Simulation summary

We ran HSE06@PBE on a two-dimensional crystal of Sb2Te3 (antimony(III) telluride) and found that its calculated lowest direct band-gap energy E_dir is 1.157 eV.